Calculated properties

Formula; Symmetry; System; Method; Remark; Substitution energy [eV]
CaV2O5; Pmmn; Cr substituting for V, 1 in 8; DFT-PBEsol; not the ground state; 1.79
Ga2Te5; I4/m; Ir substituting for Ga, 1 in 8; DFT-r2SCAN; -; 2.05
MgSc2Al9; P4/mmm; Hf substituting for Sc, 1 in 8; SOGGA11; doubtful: it includes the strain energy of another functional's geometry; 0.26
rhombohedral caesium hexafluorobromate; R-3m, rhombohedral; Te_Br, 1 of 4 replaced; DFT-HSE06; doubtful: it includes the strain energy of another functional's geometry; -6.69
M-type lutetium tantalate; -; Sb replacing Lu, sublattice concentration 1/4; DFT-r2SCAN; -; 7.53
hexagonal Laves phase YbOs2; -; Ta_Yb, 1 of 12 replaced; DFT-PBEsol; -; 0.57
tetragonal HfMnIr2Co2Al2; P-4m2, tetragonal; Ga_Al (8-fold site), 1 of 8 replaced; DFT-r2SCAN; -; 0.76
monoclinic Ti3WGe4Si4; P2, monoclinic; Ta_Ti (next to 6 Ge, 4 Si, 2 Ti and 2 W), 1 of 6 replaced; PET-OMat-S (machine-learned potential); -; 0.53
hexagonal silicon dioxide; P6322, hexagonal; Na_Si, 1 of 12 replaced; DFT-HSE06; doubtful: it includes the strain energy of another functional's geometry; 12.16
hexagonal Ti3Ir2In3; P-62m, hexagonal; Mo_Ti, 1 of 9 replaced; DFT-r2SCAN; -; 1.83
α-Sr2VO4; -; Lu_Sr, 1 of 10 replaced; DFT-r2SCAN; -; -1.14
cubic perovskite BaNbO3; Pm-3m; W substituting for Nb, 1 in 7; DFT-r2SCAN; doubtful; 2.62
monoclinic Cu2B2S3Se; C2, monoclinic; P_S (site 2 of 2), 1 of 12 replaced; DFT-PBEsol; -; 1.05
Ti3Cu; Pm-3m; V substituting for Ti, 1 in 24; AM05; doubtful: it includes the strain energy of another functional's geometry; 0.15
tetragonal Y2Co4GaGe3; P-4m2, tetragonal; In_Ga, 1 of 4 replaced; GAM; doubtful: it includes the strain energy of another functional's geometry; 1.31
Sc4PdNi2Zn; R-3m; Mn substituting for Sc (next to 4 Ni, 1 Pd and 3 Zn), 1 in 16; BEEF-vdW; doubtful: it includes the strain energy of another functional's geometry; 1.08
rhombohedral Na2SrSnCl6; R3, rhombohedral; Zn_Na (site 1 of 2), 1 of 8 replaced; r2SCAN+rVV10; -; 3.94
rock-salt TiN; Fm-3m; Ni substituting for Ti, 1 in 16; DFT (LDA); doubtful: it includes the strain energy of another functional's geometry; 5.29
orthorhombic CsH2I; Pmmn, orthorhombic; Te_I, 1 of 8 replaced; DFT-r2SCAN; -; 2.53
Hf3GeO8; I-42m; Lu substituting for Hf (8-fold site), 1 in 12; DFT-PBEsol; -; 2.41
monoclinic In4N3P; Pm, monoclinic; C_N (site 2 of 3), 1 of 12 replaced; r2SCAN+D3(BJ)-ATM; -; 2.50
trigonal SnPtS2Te2; P3m1, trigonal; As_S (site 1 of 2), 1 of 8 replaced; PET-MAD-S 1.6 (machine-learned potential); doubtful: it includes the strain energy of another functional's geometry; 1.30
TaMoN; P4/nmm; Mn substituting for Ta, 1 in 8; r2SCAN+rVV10; -; 1.54
AgBiSBr2; Cmcm; Cl substituting for S, 1 in 6; DFT-r2SCAN; doubtful: it includes the strain energy of another functional's geometry; 0.18
monoclinic In3B2P2As3; Cm, monoclinic; Si_As (next to 1 B), 1 of 9 replaced; MACE-MPA-0 (machine-learned potential); -; 0.76
monoclinic In4NAs3; P21, monoclinic; Al_In (site 2 of 4), 1 of 16 replaced; PET-MAD-S 1.6 (machine-learned potential); -; -0.56
fct CoPt; -; Sc_Co, 1 of 16 replaced; DFT-r2SCAN; doubtful: it includes the strain energy of another functional's geometry; -2.54
monoclinic Cd3Hg2Se5; Cm, monoclinic; Ag_Cd (site 2 of 2), 1 of 9 replaced; DFT (LDA); doubtful: it includes the strain energy of another functional's geometry; 1.44
Fr2ZnTe2; C2/c; Bi substituting for Te, 1 in 12; DFT-r2SCAN; -; 2.20
L12 TiPd3; Pm-3m, cubic; Pt_Ti, 1 of 8 replaced; LAK; doubtful: it includes the strain energy of another functional's geometry; 1.38
tetragonal HfPdCu; P4/nmm, tetragonal; Ni_Pd, 1 of 8 replaced; GAM; -; 0.48
tetragonal Nb5Te4; I4/m, tetragonal; Ta_Nb (12-fold site), 1 of 15 replaced; PET-MAD-S 1.6 (machine-learned potential); -; 0.15